First-principles data

orthorhombic MgHF (Ima2)
functional: hybrid DFT (HSE06)
volume: 10.6 Å³/atom

monoclinic Ge2H2Cl4 (P2_1/c)
functional: HSE06+D3(BJ)
volume: 23.4 Å³/atom

tetragonal InAsS4 (I-4)
functional: DFT (PBEsol)
volume: 25.1 Å³/atom

triclinic PdO2F2 (P-1)
functional: HSE06+D3
volume: 12.8 Å³/atom

tetragonal Mn4FePtNi4 (P4/m)
functional: DFT (PBEsol)
volume: 12.2 Å³/atom

orthorhombic Sn5Hg2Se3Te4 (Imm2)
functional: PET-OMAD-S (machine-learned potential)
volume: 27.9 Å³/atom

trigonal Ba2SrAl2SnO9 (P-3m1), +1.5% (0001) biaxial strain
functional: DFT (PBEsol)
volume: 12.5 Å³/atom

orthorhombic MnFe3Co2Ni2 (Amm2), at 5 gigapascals
functional: DFT (PBEsol)
remark: doubtful
volume: 10.4 Å³/atom

orthorhombic BaCaCdSb2 (Cmc2_1)
functional: hybrid DFT (HSE06)
volume: 33.4 Å³/atom

Cr3Hf4 (I4/mmm)
functional: DFT (r2SCAN)
volume: 17.5 Å³/atom

TiNb3CN3 (P3m1)
functional: DFT (PBEsol)
volume: 10.5 Å³/atom

Pu2Ni (P-62m)
functional: PET-OMat-S (machine-learned potential)
remark: not the ground state
volume: 21.3 Å³/atom